Calculated properties

Crystal; Space group; Case; measured; Functional; Remark; Result
Bi4SSe2Te3; -; sheet; -; HSE06@PBE; doubtful; ionization potential (IP) 6.0 eV
tetragonal Zr3HfO8; P-4m2; under biaxial strain of -0.75% in the (001) plane; -; PBE; -; "m_h* (harmonic average over directions) 1.272 m0; energy relative to the unstrained structure 2.301 meV/atom; ⟨σ_∥⟩ (tension positive) -4.090 GPa"
Mo2Co3Pt3; Pmmm; -; -; PBEsol; -; V/N 13 Å^3/atom
trigonal Zn2CdMgO4; P3m1; +2.25% biaxial strain in (0001), no Poisson relaxation; -; PBE; -; "energy relative to the unstrained structure 9.340 meV/atom; ⟨σ_∥⟩ (tension positive) 4.985 GPa"
MnCo; Pm-3m; -; -; MEAM (force field); -; compression modulus 177 GPa
tetragonal NiCoW2; P4/mmm; -; -; PBE; not the ground state; formation energy from the elements 0.2 eV per atom
LiLu4AlSe8; F-43m; +2.4% biaxial strain in the (110) plane, other dimensions held; -; HSE06@PBE; -; calculated bandgap 1.4 eV
alpha-chromium metal; -; -; shear modulus 115.4 GPa, Young's modulus 289 GPa (293 K), C11 348.4 GPa (bcc, 300 K), C12 67.8 GPa (bcc, single crystal, 298 K), C44 99 GPa (bcc, 298 K), Poisson's ratio 0.21 (293 K); SevenNet-l3i5 (machine-learned potential); -; "G_H 87.68 GPa; isotropic Young's modulus in the Voigt–Reuss–Hill (VRH) scheme 236.1 GPa; second-order elastic constant C11 342.6 GPa; second-order elastic constant C12 213.1 GPa; second-order elastic constant C44 107.4 GPa; Poisson's ratio from the Hill-averaged bulk and shear moduli 0.346"